magnesium telluride(100) slab [Fm-3m]; r²SCAN+rVV10; surface energy: 0.41 J/m²
DyGaSb₂ [C222₁]; r²SCAN+rVV10; volume: 25.1 Å³ per atom
Ge₂Si₂IBr [P2/m]; r²SCAN, over all directions; electron effective mass: 0.16 electron masses
K₂CdGeSe₄(010) slab [Pca2₁]; r²SCAN+rVV10; surface energy: 0.43 J/m²